Calculated properties

cubic Y2O3 (Ia-3), Hf on Y's site next to a vacancy of O, charge 0, spin 1/2, on the Y site with 6 O at a mean 2.28 Å, about C1 symmetry, nucleus: Y with 5 O at 2.27 to 2.34 Å, 3.92 Å from the atom with the most spin by HSE06 (remark: hardly checked against measurements for such a metal; the orbital term is left out, and may be large; the isotropic part lacks core polarization) -> isotropic ⁸⁹Y hyperfine coupling a -63.7 MHz, axial ⁸⁹Y hyperfine coupling b (A∥ = a + 2b) -3.04 MHz